formula; space group; case; method; net spin moment [μB per atom]
ErPtBi; F-43m; -; PBEsol+SOC; 0.85
Cu4MnSe4; I-42m; -; PBEsol+SOC; 0.33
Hf2VS2Se3Te; Cm; -; DFT (LDA); 0.14
L12 MnPd3; Pm-3m; -; r2SCAN+SOC; 1.23
Mg2LiNi; P4/mmm; at the lattice parameters of Mg2PdNi; HISS; 0.03
EuRhGa; P4/nmm; -; LDA+U; 2.36
ordered CuAl0.5Ga1.5O4; R-3m; -; DFT-PBEsol; 0.14
Eu2CdBi2; Cmc21; -; LDA+U; 2.80
FeIr3; P4/mmm; +2.25% isotropic strain within the (001) plane; vdW-DF-C09; 0.00
CrSe2; Pa-3; -; r2SCAN+rVV10; 0.71
CrWCl4F2; P-1; -; hybrid DFT (HSE06); 0.25
CoGa2Se4; I-42m; -0.75% isotropic strain within the (001) plane; DFT (LDA); 0.00